When a lanthanum-for-yttrium substitution (La_{Y}) (next to 4 Mg and 8 Y) in MgY2 (space group R32) (1 in 16) is calculated with rev-vdW-DF2, the density of states within about 0.4 eV of the Fermi level is 1.232 states/eV per atom. When In substituting for Hf in HfSiO4 (space group I41/amd) (1 in 6) is calculated with RPBE (remark: doubtful), the net spin moment of the cell is 0.165 μB and the largest spin moment on one atom is 0.009 μB. When a (001)-oriented surface of ZnAl2 (space group Immm) (8.5 Å film) is calculated with LDA (remark: doubtful: it includes the strain energy of another functional's geometry), the surface energy is 1.05 J/m². When the (11-20) surface of SiGe (space group R-3m) (3.9 Å film, hydrogen-capped) is calculated with HSE06@PBE, the ionization energy is 5.39 eV.